DFT results

[DFT-r2SCAN] monoclinic GeO2 (space group P21/c): closest Ge–O contact distance = 1.86 Å
[DFT-r2SCAN] hexagonal BaAg2Al3 (space group P6/mmm): closest Ag–Al contact distance = 2.78 Å, closest Ba–Ag contact distance = 3.34 Å